Computed values

At the LDA level, B2NP [Amm2] shows a volume of 10.3 Å³ per atom.
According to GW (G0W0@PBE), thallium yttrium selenide (TlYSe2) [I4/mcm] has a calculated band gap of 2.12 eV.
At the GGA-PBEsol level, the Pd-Cu-Au compound Pd2CuAu [P3m1] shows a volume of 14.5 Å³ per atom.
According to GGA-PBEsol, yttrium nickel antimonide (YNiSb) [F-43m] (remark: without LO-TO splitting) has a highest zone-center phonon of 202 cm⁻¹.